Simulation summary

formula; space group; case; method; remark; isotropic component of the aluminum-27 hyperfine interaction [MHz]; axial part b of the aluminum-27 hyperfine interaction (A∥ = A_iso + 2b) [MHz]
wurtzite AlN; P6₃mc; Fe on the Al site, charge -1, spin 2, about Cs symmetry, nucleus: Al with 4 N at 1.84 to 1.91 Å, 3.13 Å from the atom with the most spin, mean of 2 alike; DD-PBE0 on HSE06 geometries; the isotropic part lacks core polarization; 1.58; 0.59
corundum (Al₂O₃); -; complex of F on the O site and Ca on the Al site, charge -1, spin 1/2, about C1 symmetry, nucleus: Al with 5 O at 1.83 to 2.03 Å, with the most spin; PBEsol on HSE06 geometries; "this charge is never the stable one; the isotropic part lacks core polarization"; 718; 25.1